{"compound": "Sn2Te2Se", "space_group": "Cmc21", "method": "SevenNet-l3i5 (machine-learned potential)", "atomic volume [Å^3/atom]": 31.1}
{"compound": "LiGaS₂", "space_group": "I4̄2d", "method": "vdW-DF3-opt2", "me* [m0]": 0.34}
{"compound": "Au₅Sn", "space_group": "R32", "system": "sheared by +4.5% between the [0001] and [11̄00] axes", "method": "MS-PBEl", "density of electronic states g(E) within roughly 0.2 eV on either side of the Fermi level [states/eV per atom]": 0.272, "σ_shear [GPa]": 1.548}
{"compound": "SnSe", "space_group": "Pm3̄m", "system": "keeping the SnTe lattice", "method": "PBEsol", "density of electronic states g(E) within roughly 0.2 eV on either side of the Fermi level [states/eV per atom]": 0.533, "mean magnitude of the group velocity on the Fermi surface [10⁵ m/s]": 5.406}
{"compound": "ZrNbMn₄", "space_group": "F4̄3m", "system": "parallel spin alignment", "method": "r2SCAN", "density of electronic states g(E) within roughly 0.2 eV on either side of the Fermi level [states/eV per atom]": 0.561, "spin polarization near EF [%]": 41.63, "maximum site-projected spin moment [Bohr magnetons]": 1.994}
{"compound": "La₂VNiO₆", "space_group": "R3̄", "system": "(0001) in-plane biaxial strain of -0.5%", "method": "r2SCAN", "remark": "not the ground state", "atomic volume [Å^3/atom]": 11.7}
{"compound": "MgSn₂O₃", "space_group": "C2/m", "system": "-3% (001) biaxial strain, out-of-plane dimension fixed", "method": "HSE06+D3", "nearest-neighbor distance averaged over all atoms [Å]": 2.044, "shortest center-to-vertex distance in the Mg coordination polyhedron [Å]": 1.987, "d_max from Mg to its first coordination shell [Å]": 1.996}
{"compound": "Mo₂CrNbN₄", "space_group": "P3̄m1", "method": "MACE-MPA-0 (machine-learned potential)", "lowest optical phonon frequency at Γ (imaginary shown as negative) [1/cm]": 114.6}
{"compound": "K₄NiPtSe₄", "space_group": "Cm", "method": "evGW0@PBEsol", "calculated electronic band gap [eV]": 1.70}
{"compound": "C₁₀H₆N₄O₄", "space_group": "Fmmm", "method": "r2SCAN", "calculated electronic band gap [eV]": 2.17}
{"compound": "CH4N2Se", "space_group": "P-421m", "method": "rVV10", "atomic volume [Å^3/atom]": 13.5}
{"compound": "Rb₂PdF₃Cl", "space_group": "Amm2", "method": "PBEsol", "Voigt–Reuss–Hill shear modulus [GPa]": 10.31, "Young's modulus (Voigt–Reuss–Hill average) [GPa]": 26.21, "ν_VRH": 0.271, "polycrystalline longitudinal elastic wave velocity vl [km/s]": 2.883, "transverse sound velocity vt of the polycrystalline aggregate [km/s]": 1.615}